Simulation summary

When CoCuPtS₄ (Imma, No. 74) is calculated with r²SCAN with spin–orbit coupling (remark: The undoped crystal's own electrons and holes change the coefficient by 10 μV/K or more up to 10¹⁹ per cm³ at 600 K and up to 10²⁰ at 900 K, and the second set's often at heavier doping and lower temperature too. Those values, of which some even have their sign reversed, hang on the gap, and on giving electrons and holes the same relaxation time. r2SCAN usually makes a gap too narrow. HSE06 gives these bands a gap of 1.16 eV), the undoped Seebeck coefficient (600 K) is -416 μV/K and the undoped Seebeck coefficient (900 K) is -300 μV/K.
We ran HSE06 with spin–orbit coupling on silver indium telluride (Pna2₁, No. 33) and found that its undoped Seebeck coefficient (600 K) is -519 μV/K and its undoped Seebeck coefficient (900 K) is -342 μV/K.
When Li4Sr3Sb4 (Immm) is calculated with r²SCAN with spin–orbit coupling (remark: The undoped crystal's own electrons and holes change the coefficient by 10 μV/K or more up to 10²⁰ per cm³ at 300 K, up to 10²¹ at 600 K and up to 10²¹ at 900 K, and the second set's often at heavier doping and lower temperature too. Those values, of which some even have their sign reversed, hang on the overlap, and on giving electrons and holes the same relaxation time. r2SCAN can close a real gap. HSE06 gives these bands no gap), the undoped Seebeck coefficient (c, 300 K) is 67 μV/K, the undoped Seebeck coefficient (c, 600 K) is 112 μV/K and the undoped Seebeck coefficient (c, 900 K) is 141 μV/K.
We ran HSE06 with spin–orbit coupling on BPSi₂ (I4̄2d, No. 122) and found that its undoped Seebeck coefficient (a, 600 K) is -180 μV/K, its undoped Seebeck coefficient (a, 900 K) is -108 μV/K, its undoped Seebeck coefficient (c, 600 K) is 526 μV/K and its undoped Seebeck coefficient (c, 900 K) is 379 μV/K.